{"compound": "monoclinic HfO2", "space_group": "#14", "system": "oxygen-site sulfur next to hafnium-site scandium (S_O–Sc_Hf), charge 0, spin 1/2, on the O site with 3 Hf at a mean 2.08 Å, about C1 symmetry, nucleus: O with 3 Hf at 2.07 to 2.13 Å, 2.62 Å from the atom with the most spin", "method": "DFT-HSE06", "remark": "this charge is never the stable one", "p contribution to the site's PAW-sphere spin magnetisation [electrons]": 0.018}